DFT results

1. baddeleyite-type hafnia, (C_O–Hᵢ) defect complex, O site surrounded by 3 Hf atoms averaging 2.08 Å away, m_tot(q = +3) = 0 μB, m_tot(q = +2) = 1 μB, q = +3 not in its ground-state configuration: r²SCAN (remark: it has rearranged away from the named sites; one charge is never the lowest (negative U); such values missed their lab check) E_rel (q = +3, from the q = +2 geometry) 1.75 eV
2. α-aluminum oxide [R-3c, #167], Br_O, total magnetic moment 2 μB for q = +3 and 1 μB for q = +2: DD-r2SCAN (remark: one charge is never the lowest (negative U); the spin is unsure; such values missed their lab check) E_rel (q = +3, from the q = +2 geometry) 1.55 eV, mean number of phonons emitted (Huang–Rhys factor) on relaxing in charge state +3 from the charge +2 geometry 29, effective phonon energy ħΩ in charge state +3, along the +3/+2 configuration coordinate 46 meV, E_rel (q = +2, from the q = +3 geometry) 1.71 eV, mean number of phonons emitted (Huang–Rhys factor) on relaxing in charge state +2 from the charge +3 geometry 30, effective phonon energy ħΩ in charge state +2, along the +3/+2 configuration coordinate 50 meV
3. germanium (Ge), (C_Ge–Hᵢ) defect complex, spin-polarized, total moment 1 μB at charge state 0 and 0 μB at charge state -1, not the lowest-energy structure but a metastable one at charge state 0: DD-r2SCAN (remark: it has rearranged away from the named sites; from an extrapolated curve; such values missed their lab check) E_rel (q = 0, from the q = -1 geometry) 0.22 eV, mean number of phonons emitted (Huang–Rhys factor) on relaxing in charge state 0 from the charge -1 geometry 18
4. InGaZnO4 [P2/m], W on In's site, with its cations ordered, on the In site with 6 O neighbours at a mean 2.19 Å, net spin 1 μB at charge +2 and 2 μB at charge +1: HISS (remark: such values missed their lab check) E_rel (q = +2, from the q = +1 geometry) 1.05 eV, mean number of phonons emitted (Huang–Rhys factor) on relaxing in charge state +2 from the charge +1 geometry 22, effective phonon energy ħΩ in charge state +2, along the +2/+1 configuration coordinate 44 meV, E_rel (q = +1, from the q = +2 geometry) 1.10 eV, mean number of phonons emitted (Huang–Rhys factor) on relaxing in charge state +1 from the charge +2 geometry 23, effective phonon energy ħΩ in charge state +1, along the +2/+1 configuration coordinate 43 meV
5. diamond cubic Si [Fd-3m], vacancy of Si next to interstitial O, net spin 0 μB at charge 0 and 1 μB at charge -1: DD-r2SCAN (remark: such values missed their lab check) E_rel (q = 0, from the q = -1 geometry) 0.12 eV, mean number of phonons emitted (Huang–Rhys factor) on relaxing in charge state 0 from the charge -1 geometry 7.8, effective phonon energy ħΩ in charge state 0, along the 0/-1 configuration coordinate 16 meV, E_rel (q = -1, from the q = 0 geometry) 0.14 eV, mean number of phonons emitted (Huang–Rhys factor) on relaxing in charge state -1 from the charge 0 geometry 8.1, effective phonon energy ħΩ in charge state -1, along the 0/-1 configuration coordinate 18 meV
6. beta-silicon nitride, Fe_Si, total magnetic moment 4 μB for q = 0 and 5 μB for q = -1: DD-r2SCAN (remark: the spin is unsure; may be a broken-symmetry spin state; such values missed their lab check) E_rel (q = 0, from the q = -1 geometry) 0.74 eV, mean number of phonons emitted (Huang–Rhys factor) on relaxing in charge state 0 from the charge -1 geometry 10, effective phonon energy ħΩ in charge state 0, along the 0/-1 configuration coordinate 63 meV, E_rel (q = -1, from the q = 0 geometry) 0.85 eV, mean number of phonons emitted (Huang–Rhys factor) on relaxing in charge state -1 from the charge 0 geometry 11, effective phonon energy ħΩ in charge state -1, along the 0/-1 configuration coordinate 72 meV
7. 4H-SiC [P63mc], N on C's site next to interstitial H, on the quasi-cubic site of C, net spin 0 μB at charge +2 and 1 μB at charge +1: r²SCAN (remark: a lower electronic state was found; it has rearranged away from the named sites; one charge is never the lowest (negative U); the pair isn't bound at some charges; from an extrapolated curve; such values missed their lab check) E_rel (q = +1, from the q = +2 geometry) 1.74 eV
8. gallium(III) nitride (GaN), V_N, total magnetic moment 1 μB for q = +2 and 0 μB for q = +1: r²SCAN (remark: one charge is never the lowest (negative U); one charge would lose its carrier to a band; from an extrapolated curve; such values missed their lab check) E_rel (q = +2, from the q = +1 geometry) 0.68 eV, mean number of phonons emitted (Huang–Rhys factor) on relaxing in charge state +2 from the charge +1 geometry 28